At the r2SCAN level, Y2Pd3Ge2 (#12) shows a CIELAB lightness L* of 74, an a* of 3, a CIELAB b* of 0.00 and a C*ab of 3.